When C29H23OP in Cc (pressurized to 1 GPa) is calculated with r²SCAN+D3(BJ), the lowest Γ-point phonon frequency excluding acoustic modes (imaginary reported as negative) is 34.19 cm-1.
When copper uranium oxide (Cu4UO5) in I4/m is calculated with r²SCAN, the calculated direct band gap is 0.500 eV.
We ran GGA-PBEsol on ordered MgSe0.25S0.25Te0.5 in P1 and found that its ΔEf is -1.04 eV atom⁻¹.
We ran r²SCAN+rVV10 on Ti5Rh4Al in P4/mmm (on the lattice of Ti5Mo4Al) and found that its electronic density of states near the Fermi level (within about 0.2 eV) is 1.288 states/eV per atom.
We ran r²SCAN on CdSbAs in P3m1 and found that its volume per atom is 25.0 Å^3/atom.
We ran GGA-PBEsol on intermetallic PdAg in Fd-3m and found that its electronic density of states near the Fermi level (within about 0.2 eV) is 0.563 states/eV per atom.
When francium manganese phosphide (FrMnP) in P4/nmm is calculated with GGA-PBEsol, the theoretical density is 5.361 g/cc, the mean distance to the closest neighbouring atom is 2.721 Å, the lattice parameter along the a axis is 3.939 Å, the cell length c is 12.34 Å and the mean distance d_avg of the 4 nearest atoms from the P site is 2.325 Å.
We ran LDA on silver thallium niobium oxide (Ag2TlNbO4) in I-42m and found that its me* is 0.60 m₀.
When silver palladium oxide (Ag2PdO2) in Immm ((010) plane strained biaxially by +2%) is calculated with r²SCAN+rVV10, the calculated energy gap is 0.17 eV.
When lutetium selenide (Lu6Se5) in C2/m is calculated with HSE, the electronic density of states near the Fermi level (within about 0.4 eV) is 0.454 states/eV per atom.
We ran GGA-PBEsol on double perovskite YBa2SbO6 and found that its volume per atom is 14.8 Å^3/atom.
We ran MACE-MPA-0 (machine-learned potential) on CsTmO2 in R-3m and found that its lowest Γ-point phonon frequency excluding acoustic modes (imaginary reported as negative) is 45.71 cm-1.
We ran PBEsol+DMFT on intermetallic Ta2Ni in I4/mmm (in the unit cell of Ta2Pt) and found that its calculated energy gap is 0.00 eV. When unstrained Ta2Ni (C16, I4/mcm) is measured, the band gap is 0 eV (a metal, no gap).
When intermetallic V2CrMn in P4/mmm is calculated with HISS, the electronic density of states near the Fermi level (within about 0.2 eV) is 0.544 states/eV per atom, the mean magnitude of the group velocity on the Fermi surface is 4.734 10⁵ m/s, the polycrystalline shear modulus in the Voigt-Reuss-Hill approximation is 60.13 GPa, the Young's modulus (Voigt–Reuss–Hill average) is 167.9 GPa, the elastic constant C11 is 368.5 GPa and the elastic constant C12 is 290.1 GPa.
We ran r²SCAN-L on intermetallic Pt4Ag3 in R3 and found that its electronic density of states near the Fermi level (within about 0.2 eV) is 0.706 states/eV per atom.
When calcium tungsten manganese phosphide (CaWMnP2) in I-4m2 (+2% [100] uniaxial strain, lateral dimensions fixed) is calculated with r²SCAN (remark: doubtful), the ΔE vs. the undeformed cell is 2.953 meV atom⁻¹ and the tension-positive uniaxial stress is 2.832 GPa.
We ran GGA-PBEsol on ordered Hg0.5Zn0.5Se0.5Te0.5 in R3m and found that its elastic constant C44 is 16.46 GPa, its Poisson's ratio (Voigt–Reuss–Hill average) is 0.336, its vL (polycrystal) is 3.314 km s⁻¹, its transverse acoustic velocity vT in polycrystalline form is 1.648 km s⁻¹ and its Debye temperature from elastic constants is 180.6 K.
We ran r²SCAN+rVV10 on Al2B3N3As2 in R3m (in the unit cell of Al2B3N3P2) and found that its mean distance to the closest neighbouring atom is 1.758 Å and its first-shell ⟨d⟩ at the As site is 2.008 Å.
We ran rev-vdW-DF2 on gallium bromide (GaBr2) in P-3m1 and found that its volume per atom is 27.0 Å^3/atom.
We ran r²SCAN on Al3InN3As in Cm and found that its ΔEf is -0.73 eV atom⁻¹.
When Ge2CdS2Te in P-3m1 is calculated with GGA-PBEsol, the calculated energy gap is 0.45 eV.
We ran HSE on Al2In4P5As in P3m1 and found that its calculated energy gap is 1.56 eV.
When Hf4C3O in R-3m is calculated with r²SCAN (remark: doubtful), the ΔEf is -1.54 eV atom⁻¹.
We ran r²SCAN on yttrium scandium indium nitride (YSc2In2N5) in C2/m and found that its volume per atom is 12.6 Å^3/atom.
When Sc5SiSeS3 in Cm ((010) plane strained biaxially by -2.4%) is calculated with PET-OMat-S (machine-learned potential), the volume per atom is 18.2 Å^3/atom.
When manganese telluride (MnTe2) in C2/m is calculated with rev-vdW-DF2, the mean distance d_avg of the 6 nearest atoms from the Mn site is 2.672 Å.
When lanthanum indium sulfide (LaInS2) in R-3m (pressurized to 0.5 GPa) is calculated with GGA-PBEsol, the volume per atom is 27.3 Å^3/atom.
When ordered Ba0.75Sr0.25PdTe in C2 is calculated with r²SCAN, the volume per atom is 29.0 Å^3/atom.
When AlAsS2 in P2/c (pressurized to 3 GPa) is calculated with vdW-DF3-opt2, the electronic density of states near the Fermi level (within about 0.2 eV) is 0.162 states/eV per atom.
When intermetallic Pd3Ni3Cd2 in Pmmm is calculated with GGA-PBEsol, the volume per atom is 14.0 Å^3/atom.
We ran rVV10 on CS2 in P42/mnm (pressurized to 1.5 GPa) and found that its volume per atom is 22.5 Å^3/atom.
We ran r²SCAN on WGe2 in P6222 and found that its volume per atom is 15.1 Å^3/atom.